formula & space group & system & method & remark & result \\
\hline
Y$_{2}$IrPt$_{3}$Al$_{4}$ & P$\bar{4}$m2, no. 115 & neutral platinum antisite on the iridium site (Pt$_\text{Ir}$), simulation box of 40 atoms & r²SCAN & - & average outward displacement of the defect's nearest neighbors 0.026 angstrom; max. displacement of host atoms 0.044 angstrom \\
NaBiZr$_{2}$O$_{6}$ & R3, no. 146 & substitutional lead on the bismuth site (Pb$_\text{Bi}$), on 1 of 4 sublattice sites & GGA-PBEsol & - & substitution energy 1.29 eV \\
MgAgCu$_{2}$ & - & (100)-oriented slab, ~10 Å thick ({110} of the parent tetragonal lattice), outermost Ag replaced by In & r²SCAN & - & work function 3.94 eV \\
RaCrS2 & - & (001) film, about 9 Å thick (on the ordered crystal's own axes), with O for the outermost S & r²SCAN & - & net magnetic moment μ 1.00 μ_B/atom \\
WAlC2 & P3m1 & B substituting for C (next to 1 Al and 3 W), 1 in 18 & GGA-PBEsol & - & DOS within ~0.4 eV of E$_{F}$ 0.357 states/eV per atom \\
Tl2ZnSnS4 & C2 & - & r²SCAN & - & directionally averaged hole effective mass (harmonic mean) 0.680 m0 \\
Pd5Ni & R32 & - & GGA-PBEsol & - & elastic constant C$_{13}$ 146.9 GPa; elastic constant C$_{33}$ 306.9 GPa; elastic constant C$_{44}$ 39.78 GPa; maximum local spin moment 0.976 μ_B; Poisson's ratio (Voigt–Reuss–Hill average) 0.374; isotropic aggregate V$_{P}$ 4.873 km/s \\
ZrP & R3m, no. 160 & neutral missing phosphorus atom (v$_\text{P}$) (site 1 of 2), 28-atom supercell, P-rich conditions & GGA-PBEsol & - & energy of formation 3.76 eV \\
Ta10CoIr & C2/m & - & r²SCAN & - & net magnetic moment μ 0.07 μ_B/atom \\
Sr$_{5}$Si$_{4}$ & C2/m, no. 12 & - & MACE-MPA-0 (machine-learned potential) & - & heat of formation -0.40 eV/atom \\
Mg2CdHgTe4 & P3m1 & - & HSE & - & heat of formation -0.74 eV/atom \\
SrPd$_{2}$SnAs & P4/nmm, no. 129 & neutral missing arsenic atom (v$_\text{As}$), supercell size: 30 atoms, reference: pure elements & DFT-LDA & doubtful: it includes the strain energy of another functional's geometry & energy of formation 1.67 eV \\
PbO & P6$_{3}$mc, no. 186 & two-dimensional structure, 1 ML & vdW-DF-cx & - & directionally averaged hole effective mass (harmonic mean) 1.512 m0 \\
ordered In$_{0.5}$Ga$_{0.5}$P$_{0.75}$As$_{0.25}$ & Amm2, no. 38 & substitutional titanium on the indium site (Ti$_\text{In}$), on 1 of 8 sublattice sites & r2SCAN+rVV10 & - & substitution energy -0.15 eV \\
Zr$_{6}$N$_{2}$O & Pnnm, no. 58 & neutral missing nitrogen atom (v$_\text{N}$), supercell size: 36 atoms, reference: pure elements & GGA-PBEsol & - & energy of formation 3.94 eV \\
VSn4S3Se7 & P3m1 & Bi substituting for Sn (site 2 of 4), 1 in 12 & rVV10 & - & substitution energy 0.78 eV \\